Simulation summary

## the reaction AlH(acac)* → AlH* + acac* on Al-terminated NiAl(100), acac: acetylacetonate
rev-vdW-DF2 results
Al–O distance in the transition state, breaking bond: 3.01 Å
imaginary frequency of the transition state (magnitude, rigid slab): 31 1/cm
zero-point energy correction to the forward activation energy: -0.06 eV